With WC, we obtain for intermetallic Ru7Pt (Fmm2) (uniaxial [010] strain of +1%) a density of electronic states g(E) within roughly 0.2 eV on either side of the Fermi level of 0.903 states/eV per atom.